DFT results

Calculations on ZrSiO4 in Cmmm with AM05 yield an effective mass of electrons of 0.56 mₑ.
With HSE06+D3, we obtain for carbonyl sulfide (COS) in R3m ((10-10) in-plane biaxial strain of +2%) an effective mass of electrons of 1.51 mₑ.
Calculations on C10H6Cl2N2S2 in P-1 with PBEsol+D3(BJ) yield an effective mass of electrons of 0.81 mₑ.
Calculations on C4H16B5NO11 in P1 (-1.5% biaxial strain in the (001) plane) with rVV10 (remark: doubtful: the cell isn't fully relaxed) yield an effective mass of electrons of 0.72 mₑ.
With GLLB-SC, we obtain for krypton (Kr) in Fm-3m an effective mass of electrons of 0.56 mₑ. In experiments on Kr (solid, Fm-3m), the electron mass is 0.5 m_e (from Wannier series of methyl iodide impurity, impurity absorption spectra).
With GLLB-SC, we obtain for GeSb4S7 in P-3m1 an effective mass of electrons of 0.25 mₑ.
With r2SCAN+D3(BJ), we obtain for YAlCl6 in C2 ((001) in-plane biaxial strain of +2%) (remark: doubtful: two programs disagree under rev-vdW-DF2) an effective mass of electrons of 1.49 mₑ.
With rev-vdW-DF2, we obtain for C2HgN2O2 in C2/m an effective mass of electrons of 2.26 mₑ.
With HSE06+D3, we obtain for SiH8 in I-4m2 (2 GPa) (remark: doubtful) an effective mass of electrons of 0.67 mₑ.
With DFT-LDA, we obtain for Bi4STe5 in Cm an effective mass of electrons of 0.14 mₑ.
With r2SCAN+D3(BJ), we obtain for C18H10Cl2O2S2 in P-1 (4.5 GPa) (remark: doubtful) an effective mass of electrons of 4.24 mₑ.
With r2SCAN+D3(BJ), we obtain for SnI3F in Pnma (4.5 GPa) an effective mass of electrons of 0.33 mₑ.